DFT results

Task: estimate the optB88-vdW//r2SCAN+rVV10 result for MoO2Cl2 adsorbed on a full inhibitor layer of iodoethane (bound by EtI → C2H5* + I*; 1.7 per nm²), less one molecule per cell, on bare TiN(100) (1.78 nm² cell) (remark: not checked against measurements; its electronic state is in doubt; the inhibitors move aside, over an unknown barrier).
Answer: molecular adsorption energy (negative if bound) -4.10 eV

Task: estimate the rev-vdW-DF2//r2SCAN+rVV10 result for dimethylbis(methylcyclopentadienyl)hafnium adsorbed on a full inhibitor layer of acetylacetone (enol) (bound by Hacac + OH* → C5H7O2* + H2O; 3.3 per nm²) on non-crystalline HfO2 with 6.7 surface OH groups per square nanometer (surface cell area 1.19 nm²) (remark: not checked against measurements; one patch of a glass that a learned potential made).
Answer: molecular adsorption energy (negative if bound) -0.64 eV